Compound; System; Theory; Remark; Result
Si(100)-(2×1):OH,H (1 OH + 1 H per dimer, all OH on one side of the row); reaction O-H* + InMe3 → O-InMe2* + CH4 (first ligand exchange), cell area 1.18 nm²; HSE06-D3(BJ)//r2SCAN+rVV10 with a ωB97M-V cluster correction; r2SCAN+rVV10 missed its lab check on barriers; "intrinsic activation energy (adsorbed state to transition state) 0.79 eV; E_TS relative to the separated reactants -0.18 eV; reverse activation energy relative to the adsorbed products 1.79 eV; overall barrier for reaction and desorption, taken as the largest uphill energy difference from any earlier to any later state 0.79 eV"
α-cristobalite SiO2(101) with 4.9 single silanols per nm²; "reaction O-SiH2(NEt2)* → O-SiH2(NHEt)* + CH2=CH2 (alkene elimination; following O-H* + SiH2(NEt2)2 → O-SiH2(NEt2)* + HNEt2; the grafted Si is bonded to one O of the surface), 1.63 nm² cell"; ωB97M-V//r2SCAN+rVV10 with a CCSD(T) cluster correction; not checked against measurements; "forward reaction barrier, E_a,fwd 2.35 eV; reverse activation energy from the adsorbed products 1.55 eV"